Simulation summary

Q: What does DFT (r2SCAN) give for Mn6IrGe (space group Fm-3m, No. 225) (remark: the magnetic order is undecided)?
A: The net magnetic moment is 0.84 μB per atom.

Q: What does DFT (r2SCAN) give for CrHf3N5 (space group P-6m2, No. 187)?
A: The net magnetic moment is 0.00 μB per atom.

Task: estimate the DFT (r2SCAN) result for WMn3C (space group Pm-3m, No. 221).
Answer: net magnetic moment 0.00 μB per atom

Task: estimate the DFT (r2SCAN) result for LiWSbO6 (space group Pbcn, No. 60).
Answer: net magnetic moment 0.00 μB per atom

Task: estimate the DFT (r2SCAN) result for ScMoCrMn3 (space group P63mc, No. 186).
Answer: net magnetic moment 0.00 μB per atom

Task: estimate the DFT (r2SCAN) result for Hf5B2 (space group Cmmm, No. 65).
Answer: net magnetic moment 0.00 μB per atom

Task: estimate the DFT (r2SCAN) result for Pt3B2 (space group R-3c, No. 167).
Answer: net magnetic moment 0.00 μB per atom

Q: What does DFT (r2SCAN) give for Ta3AgSi (space group P4bm, No. 100)?
A: The net magnetic moment is 0.00 μB per atom.

Q: What does DFT (r2SCAN) give for Nb2MoZn6 (space group I4/mmm)?
A: The net magnetic moment is 0.00 μB per atom.

Task: estimate the r²SCAN+rVV10 result for ordered InAs0.8P0.2 (space group P-4m2, No. 115).
Answer: net magnetic moment 0.00 μB per atom

Task: estimate the DFT (r2SCAN) result for BaCo4N2 (space group C2/m, No. 12) (remark: the magnetic order is undecided).
Answer: net magnetic moment 1.07 μB per atom

Task: estimate the r²SCAN+rVV10 result for Li4BaTe3 (space group R-3m, No. 166).
Answer: net magnetic moment 0.00 μB per atom

Q: What does DFT (r2SCAN) give for InN?
A: The net magnetic moment is 0.00 μB per atom.

Q: What does r²SCAN+rVV10 give for BiGaZrO5 (space group P-1, No. 2)?
A: The net magnetic moment is 0.00 μB per atom.

Task: estimate the r²SCAN+rVV10 result for WZn3As4 (space group P-1).
Answer: net magnetic moment 0.00 μB per atom

Q: What does DFT-PBEsol give for LiFeAs (space group P4/nmm)?
A: The net magnetic moment is 0.00 μB per atom.

Q: What does DFT (r2SCAN) give for Fe3Pt (space group P4/mbm, No. 127)?
A: The net magnetic moment is 2.33 μB per atom.
Experiment gives Fe3Pt (Cu3Au type, Pm-3m) a saturation moment per atom of 2.24 μB (0 K, ordered state).

Task: estimate the DFT (r2SCAN) result for Sc3CrC4 (space group P63/mmc, No. 194).
Answer: net magnetic moment 0.00 μB per atom

Task: estimate the r²SCAN+rVV10 result for AlHTe (space group Pnma).
Answer: net magnetic moment 0.00 μB per atom

Task: estimate the r²SCAN+U result for La2NiCoO6 (space group P21/c, No. 14).
Answer: net magnetic moment 0.30 μB per atom

Task: estimate the DFT (r2SCAN) result for Sc2MoO6 (space group P2/c, No. 13).
Answer: net magnetic moment 0.00 μB per atom

Q: What does DFT-PBEsol give for V7Mn5C4 (space group P4/mmm, No. 123)?
A: The net magnetic moment is 0.14 μB per atom.

Task: estimate the r²SCAN+rVV10 result for CoZnPF (space group I4/mmm, No. 139) (remark: the magnetic order is undecided).
Answer: net magnetic moment 0.01 μB per atom

Q: What does r²SCAN+rVV10 give for CrZrSe3F (space group C2/m, No. 12) (remark: the magnetic order is undecided)?
A: The net magnetic moment is 0.50 μB per atom.